Simulation summary

Tl3Bi2PuSe6 (thallium bismuth plutonium selenide) in C2/m, no. 12 was studied in r2SCAN+rVV10, where its volume equals 30 Å³ per atom.